{"formula": "clean Ge(100)-p(2×2) (buckled dimers) + 0.8 HBr/nm²", "case": "recoil ejection of GeBr from the surface, outward momentum normal to the surface imparted to the entire GeBr moiety, attached via 3 Ge–Ge bonds with its Ge lying 2.23 Å beneath the topmost atom, 1.28 nm² simulation cell, 0 K", "xc": "r2SCAN molecular dynamics", "remark": "this method missed its lab check on differences between elements' cohesive energies; the threshold for a recoil of one of its atoms alone could be quite different", "threshold energy for recoil ejection [eV]": 6.97, "ratio of threshold recoil energy to frozen-atom removal energy": 1.39}
{"formula": "initially bare TiN(100), then modified (N replaced by 3 F: 2.8 per nm²)", "case": "recoil ejection of TiF4 from the surface, kick along the outward normal to the group TiF4 as a whole with ligands that it shared with its neighbours, which has 1 Ti-N and 4 F-Ti bonds to the surface and whose Ti lies 0.20 Å below the highest atom, 0.71 nm² cell at 0 K", "xc": "r2SCAN molecular dynamics", "remark": "not checked against measurements; the threshold for a recoil of one of its atoms alone could be quite different", "threshold energy for recoil ejection [eV]": 8.79, "ratio of threshold recoil energy to frozen-atom removal energy": 1.07}